gaseous GaMe(OAc), name: (acetato)(methyl)gallium; PBE0-D3(BJ)//ωB97X-D3(BJ) (remark: not checked against measurements); IE_v: 7.59 eV; adiabatic IE: 6.34 eV; vertical first electron affinity: 0.81 eV; EA (adiabatic): 1.41 eV; negative-ion vertical detachment energy: 2.00 eV
the aqueous equilibrium [TeO(OH)2(H2O)2] ⇌ [TeO2(OH)(H2O)]⁻ + H2O + H⁺; PBE0-D3(BJ)/SMD//B3LYP-D4 with 12 explicit outer waters (remark: the same calculation in ωB97M-V/SMD missed its lab check; the method's mean absolute error on like measurements is 2.2 log units); pK_a at 25 °C: 4.6
bare Cu(111) slab, tricarbonyl(trimethylenemethane)ruthenium adsorbed on a full inhibitor layer of iodoethane (bound by EtI → C2H5* + I*; 2.7 per nm²), 1.48 nm² of surface per supercell; r2SCAN+rVV10; closest O···I contact, O of the molecule to I of an inhibitor: 3.69 Å; elevation of the precursor's Ru above the highest non-hydrogen atom of the undisturbed layer: 3.4 Å; net molecular charge in the adsorbed state (Bader partitioning): -0.02 e
SiO2 on Si(001) (model 3), regular Si-Si bond with added F (charge +1; 0.6 Å into the Si from the interface; nearest its centre are Si at 0.6 Å, O at 1.3 Å and O at 1.9 Å) in a stack; PBEsol on HSE06 geometries (remark: atoms' shifts narrowly missed their lab check; one small model of the interface; the passivant doesn't stay bonded at the defect; the named bond stays whole, and another breaks); defect-induced Si 2p BE shift in the initial-state approximation (one atom, 3.2 Å from the defect center): 1.06 eV; defect-induced Si 2p BE shift in the initial-state approximation (one atom, 3.5 Å from the defect center): 0.39 eV; defect-induced O 1s BE shift in the initial-state approximation (one atom, 3.5 Å from the defect center): 0.45 eV; defect-induced O 1s BE shift in the initial-state approximation (one atom, 3.8 Å from the defect center): 0.33 eV; defect-induced O 1s BE shift in the initial-state approximation (one atom, 3.9 Å from the defect center): 0.28 eV; defect-induced initial-state Si 2p binding-energy shift for one atom 4.2 Å from the defect center (lower-valued of 2 site types at that distance): 0.45 eV
hexagonal Ti2AlN (titanium aluminum nitride) (P63/mmc, hexagonal), one H atom captured by the Ti monovacancy, H coordinated by 1 Al and 2 Ti; PBEsol on rescaled r2SCAN geometries (remark: not checked against measurements); interstitial H–vacancy binding energy without zero-point correction (positive = attractive): 0.35 eV; zero-point-corrected vacancy binding energy E_bind of interstitial H (ZPE from r2SCAN, positive when binding is favorable): 0.29 eV
SiF4/MoSi2(10-11) (hexagonal phase, Si termination); rev-vdW-DF2 (remark: this method missed its lab check on binding energies); harmonic Gibbs free energy of adsorption at 10 Pa and 200 °C: 0.85 eV; harmonic Gibbs free energy of adsorption at 10 Pa and 300 °C: 1.06 eV; harmonic Gibbs free energy of adsorption at 10 Pa and 400 °C: 1.27 eV
abstraction reaction Al(CH3)2Cl + SiCl3 → Al(CH3)2 + SiCl4 in the gas phase; ωB97M-V on a saddle from the learned potential OrbMol-v2 (remark: not checked against measurements; DFT didn't confirm this saddle); electronic energy of the doublet transition state relative to the separated reactants: -1.9 kJ mol⁻¹
diamond cubic silicon, substitutional Al impurity paired with a substitutional S impurity, charge +1, atom: S with 3 Si at 2.39 Å and 1 Al at 2.49 Å, part of the defect; PBEsol ΔSCF on r2SCAN geometries (remark: such values missed their lab check, which had only other elements; one k-point can split like atoms by about 0.3 eV; less sure, as charge may have moved towards the hole); S 2p BE shift referenced to the sulfur-on-silicon defect with charge 0: 0.89 eV
Ni in place of one Si atom in the top plane of the Si-terminated PtSi(011) surface, axes b < a < c, Ni relaxes off the site; r2SCAN+rVV10 on rescaled rev-vdW-DF2 geometries (remark: the same calculation in rev-vdW-DF2 missed its lab check on pure metals); substitution energy E_sub (Ni from FM bulk Ni, Si to bulk Si): 0.51 eV; segregation energy ΔE_seg referenced to a like site 5.1 Å beneath the surface (negative values favour this site): -0.50 eV
wurtzite AlN alloyed with Ca and Si at 8.33% and 8.33% of the cation sites, respectively, (0001) film, biaxial strain ε = 0%, one Al40Ca4Si4N48 quasirandom cell, lowest-lying unconstrained +P to −P path found, 48 f.u.; r2SCAN+rVV10; volume per cation site (TS): 21.77 Å^3; c/a (TS): 1.622; calculated band gap Eg (at the transition state): 3.4 eV
3C-silicon carbide, O on the C site paired with a Si vacancy, 3C polytype, charge 0, spin 1, about C3v symmetry, nucleus: C with 4 Si at 1.88 to 1.91 Å, 2.98 Å from the atom with the most spin, mean of 3 alike; DD-PBE0 on HSE06 geometries; ¹³C isotropic hyperfine parameter a_iso: 5.43 MHz; dipolar ¹³C hyperfine coupling constant T (A∥ = a_iso + 2T): 1.44 MHz; atomic spin population (Voronoi partitioning): 0.025 electrons
HfZrO4 (Pc), La on Hf's site next to interstitial H, polar orthorhombic phase, Hf and Zr in alternate (001) planes, charge 0, C1 symmetry, local vibrational mode: the highest of 2, mainly a stretch of O-H; r2SCAN meta-GGA; H→D isotope shift of the defect's harmonic vibrational frequency: -977.0 cm^-1; ratio of harmonic wavenumbers before and after replacing the H atom in the defect with deuterium: 1.376; ¹⁶O → ¹⁸O isotope shift of the harmonic frequency for an O atom 0.97 Å from the defect H atom: -11.0 cm^-1
otherwise H-covered Si(001)-2×1, reaction GeH3* → GeH* + H2(g) (elimination from an adsorbed fragment; the group's H leaves with one of its own H atoms) at the two atoms of one dimer (Ge-GeH3 and Ge-H), 2.36 nm² cell; r2SCAN+rVV10; E_ZPE(TS) − E_ZPE(initial state): -0.12 eV; zero-point correction to ΔE_rxn, to the separated products: -0.16 eV
TaBr3 adsorbed on N-terminated ε-TaN(10-11); r2SCAN+rVV10//rev-vdW-DF2 (remark: the same calculation in rev-vdW-DF2 missed its lab check); adsorption energy (negative values indicate binding): -6.17 eV; energy of formation from Ta(s), HBr(g) and H2(g): -6.35 eV
B2 PdBe (Pm-3m), r2SCAN structure; PBEsol + Boltzmann transport with a constant mean free path (remark: not checked against measurements; the lattice has imaginary phonons at 295 K in one or more functionals); orbital MR (B ⊥ I, Bλ = 100 T nm, three-axis average): 0.73 %; orbital MR (B ⊥ I, Bλ = 1000 T nm, three-axis average): 22 %; three-axis-averaged longitudinal orbital magnetoresistance at Bλ = 100 T·nm: 0.078 %; three-axis-averaged longitudinal orbital magnetoresistance at Bλ = 1000 T·nm: 2.2 %
Mo(110), with half a layer of O in threefold hollows (2×1), S atom (in SH; bonded to H, and to 3 Mo of the surface) of reacted H2S (split into SH (on Mo) and H (on Mo)), coverage 0.89 per nm²; r2SCAN on r2SCAN+rVV10 geometries (remark: other products may be lower); ground-state partial charge on S from Bader analysis: -0.47 e; S Bader charge (core-hole state, incl. hole charge): -0.38 e; adsorbate's uptake of Bader electrons in response to core ionisation (overstates the charge transfer): 0.69
bare m-HfO2(-111) surface, surface Hf atom (bonded to 5 O, and to F of the adsorbate; 1.0 Å below the adsorbate-free surface's top heavy atom) beside reacted NF3 (split into NO (with O from the slab, with no bond to the surface) and 3 × F (on Hf)), coverage 0.76 × 10¹⁴ cm⁻²; r2SCAN on r2SCAN+rVV10 geometries (remark: other products may be lower); ground-state partial charge on Hf from Bader analysis: 2.66 e; Hf Bader charge (core-hole state, incl. hole charge): 2.80 e
single O2 molecule in an interstitial position in amorphous InGaZnO4, next to a cavity, relaxed structure at charge 0: triplet O2 bound to In through one O at 2.62 Å, second O not metal-bound; HISS (remark: a learned potential made the glass; not checked against measurements, and a related check on crystals missed; one site in one model); (0/-1) charge transition level below the CBM: 1.08 eV
oxidation of the Si–Si bond in the silicon cluster model SiF3-SiH3 by HO2⁻ in aqueous solution, 3 additional explicit water molecules, 1 M etchant, stepwise oxidation; ωB97M-V/C-PCM//B3LYP-D4 (remark: this method missed its lab check); Gibbs free energy of the reactant complex relative to the separated reactants at 25 °C: 18.9 kJ mol⁻¹; Gibbs free energy at 25 °C of adduct intermediate Int1 referenced to the infinitely separated reactants: 13.4 kJ mol⁻¹; ΔG(IM2) relative to isolated reactants (adduct, T = 25 °C): -70.5 kJ mol⁻¹; Gibbs free energy of the third transition state (Si–O bond formation with 3 H transfers) relative to the separated reactants at 25 °C: -0.2 kJ mol⁻¹; relative Gibbs energy of intermediate 3 (adduct, 25 °C, separated reactants = 0): -42.9 kJ mol⁻¹; G_rel of the 4th intermediate (adduct, 25 °C, separated reactants as reference): -62.6 kJ mol⁻¹
breaking of the Si-N bond by OH⁻(aq) in SiN_x modeled as the cluster Si(NHSiH3)(NH2)2-NHSiH3, 3 additional explicit water molecules, 1 M etchant, associative mechanism; r2SCAN-D4/SMD//B3LYP-D4 (remark: this method missed its lab check); Gibbs free energy of the reactant complex relative to the separated reactants at 25 °C: 24.0 kJ mol⁻¹; ΔG‡(TS1) vs. separated reactants (Si–O formation, 25 °C): 55.8 kJ mol⁻¹; Gibbs free energy at 25 °C of adduct intermediate Int1 referenced to the infinitely separated reactants: 27.8 kJ mol⁻¹; G_rel of the 2nd TS (H transfer, 25 °C, reference: reactants at infinite separation): 47.6 kJ mol⁻¹; ΔG(IM2) relative to isolated reactants (adduct, T = 25 °C): 47.9 kJ mol⁻¹; relative Gibbs energy of the post-reaction complex (25 °C, separated reactants as zero): -18.7 kJ mol⁻¹
hexagonal tungsten carbide (P-6m2, hexagonal), isolated 0.51 nm thick (10-10) slab, 4 atomic layers thick, inequivalent surfaces, C termination on top; r2SCAN meta-GGA (remark: magnetic here, unlike the bulk, perhaps spuriously); relaxed d_1,2 (top layer = 1): 0.622 Å; relaxed d_2,3 (top layer = 1): 1.766 Å; relaxed d_3,4 (top layer = 1): 0.699 Å
m-phase HfO2 (P21/c) containing scandium at 12.5% and niobium at 12.5% of all cations, stress-free, Hf24Sc4Nb4O64 SQS supercell, one configuration; HSE06 on r2SCAN+rVV10 geometries (remark: not checked against measurements); HOMO energy relative to the polar Pca2_1 phase, anion-aligned: 0.03 eV; conduction-band-minimum shift from the polar Pca21 phase's value, anion-aligned: -0.18 eV
beta-Ga2O3 (C2/m), Re on Ga's site, on the 4i site with 6 O neighbours at a mean 2.00 Å; r2SCAN meta-GGA; distance between Re and its nearest neighbor O in the +4 charge state: 1.83 Å; Re dopant offset from the lattice site at q = +4: 0.01 Å; distance between Re and its nearest neighbor O in the +3 charge state: 1.89 Å; Re dopant offset from the lattice site at q = +3: 0.02 Å; distance between Re and its nearest neighbor O in the +2 charge state: 1.93 Å; Re dopant offset from the lattice site at q = +2: 0.03 Å
TiC (Fm-3m), H trapped at a vacancy of Ti, H next to 5 Ti, host C displaced off the lattice sites; r2SCAN meta-GGA; d_min(H-Ti): 1.99 Å; off-center displacement of H from the vacancy at the nearest ideal C site: 0.28 Å; off-centre distance of H from the nearest Ti vacancy site: 2.4 Å
gas-phase dissociative electron attachment e⁻ + Ge(O)Me → GeMe⁻ + O; PBE0-D3(BJ)//ωB97X-D3(BJ) (remark: not checked against measurements); thermochemical reaction threshold ΔE(0 K): 3.71 eV
amorphous SiBCN with 8% H (modelled as Si28B24N54C8H10), one CH4 molecule, at one cell's lowest site, centred 2.84 Å from the nearest atom of the undisturbed glass, closest contact H to H 2.43 Å; PBE0-D3(BJ) on r2SCAN+rVV10 geometries (remark: not checked against measurements; the glass is a bond-switching model; for the intact gas, which may also react with the glass); incorporation energy E_inc (free-gas reference, negative means bound): -0.41 eV
gas-phase reaction CHCCHCO → CHCCH + CO; a collision-limit estimate on CCSD(T)//PBE0-D3(BJ) with Lindemann falloff (remark: not checked against measurements; the products need a change of spin); decadic logarithm of the maximum rate coefficient in s⁻¹ at 300 °C in 100 Pa of N2: -4.3
Si(OEt)4 adsorbed on bare rutile SnO2(110), non-dissociative adsorption, θ = 0.78 nm⁻²; HSE06-D3//r2SCAN+rVV10 (remark: not checked against measurements; depends on the slab's thickness; at best metastable, as a reacted form is lower in r2SCAN+rVV10); E_ads (negative for stable adsorption): -2.78 eV
interstitial hydrogen at the coincidence interface joining Si-terminated CoSi2(111) and Ta-terminated WC-type TaN(0001), one solute per 0.86 nm² of interface, lattice-matched at 7:12 surface cells with a 10.9° twist, mismatch strain of -2.2% and -2.2% taken up by TaN; DFT (PBEsol) (remark: not checked against measurements; an idealized interface, with no sites tried inside the TaN); interstitial segregation energy from bulk CoSi2 at the lowest-energy segregation site (negative if exothermic): -1.14 eV
monoclinic HfO2(001) on amorphous SiO2, interstitial Hf (charge -2; 1.1 Å into the amorphous SiO2 from the interface; nearest its centre are Hf at 0.0 Å, O at 1.9 Å and O at 2.0 Å) in a stack; PBEsol on HSE06 geometries (remark: atoms' shifts narrowly missed their lab check; one small model of the interface; includes a wider rearrangement of the stack; atoms move off their sites); initial-state O 1s core-level shift (CLS) in binding energy due to the defect for a single atom at 3.7 Å from its centre (higher in value of 2 inequivalent sites there): -0.55 eV; defect-induced Si 2p BE shift in the initial-state approximation (one atom, 3.7 Å from the defect center): -1.09 eV; defect-induced O 1s BE shift in the initial-state approximation (one atom, 3.8 Å from the defect center): 0.14 eV
wurtzite gallium nitride, Li on the Ga site paired with O on the N site, charge-state-specific ground-state geometry; DD-r2SCAN (remark: not checked against measurements); relaxation volume ΔV_rel of the +1 charge state, Fermi energy at the valence band edge: 3.3 Å^3; relaxation volume in charge state +1 with the Fermi level at the conduction band minimum: 9.3 Å^3; change in formation energy per unit tensile biaxial strain in the (001) plane for charge state +1 with the Fermi level at the valence band maximum: -119 meV/%; minimum ∂E_form/∂ε over orientations, uniaxial tension along [100] with lateral relaxation, charge state +1, Fermi level at Ev: -60 meV/%; maximum strain derivative of the defect formation energy over orientations, uniaxial tension along [100], charge state +1, Fermi level at the VBM: -13 meV/%
gaseous CF3CF2CFCF2CF2CF3; ωB97M-V//ωB97X-D3(BJ) (remark: not checked against measurements); IP_ad (cation rearranges during geometry optimization): 9.23 eV